First-principles data

an isolated pair of neutral S and Br atoms, lowest electronic state found, relative to the separate atoms by scalar-relativistic ωB97M-V (remark: not checked against measurements) => pair interaction energy at an interatomic distance of 1.8 Å -0.962 eV, pair interaction energy at an interatomic distance of 2 Å -2.448 eV